formula	symmetry	method	result
β-beryllium nitride	-	DFT (r2SCAN)	lowest zone-center optical phonon frequency (negative if imaginary) 247.8 cm⁻¹; average high-frequency dielectric constant 4.494; static refractive index n(0) averaged over directions 2.120; linear birefringence (e-ray index minus o-ray index) 0.172
rhombohedral SnGe4Se4Te	R3m	rVV10	lowest zone-center optical phonon frequency (negative if imaginary) 33.91 cm⁻¹